1. monoclinic Ta6Nb5 (C2/m, No. 12), (100) slab, 17.6 Å film: GGA-PBEsol E_surf 2.78 J/m²
2. tetragonal TiCuGeSi (P4/nmm, No. 129): r²SCAN DOS near EF (about ±0.2 eV) 0.494 states/eV per atom
3. cubic Ag3Cd (Pm-3m, No. 221): GGA-PBEsol calculated Eg 0.00 eV
4. rhombohedral CsRhSeS (R3m, No. 160): r²SCAN (remark: doubtful) CBM effective mass 0.38 m0
5. CuMoO4-III (P-1), Re substituting for Cu, 1 in 4: LC-ωPBE (remark: not the ground state; doubtful) calculated maximum gap around the Fermi energy 4.416 eV
6. trigonal PdF3 (P321, No. 150), point defect Cu_Pd (site 1 of 2), 1 in 9: r²SCAN (remark: doubtful: two programs disagree under PBEsol) net spin magnetisation per cell 2 μB, highest spin magnetic moment among all atomic sites 1.344 μB
7. RbMgBiCl6 (P312): M08-SO calculated maximum gap around the Fermi energy 7.262 eV, calculated E_gap (HOMO-LUMO) 7.262 eV
8. trigonal IrNi2Sb6 (P-31m, No. 162), point defect Pt_Ni, 1 in 6: r²SCAN length of lattice vector a 6.706 Å, lattice constant c 5.069 Å, average distance from the impurity site to the 6 nearest atoms 2.628 Å, ΔV_atom/V_atom 1.621 %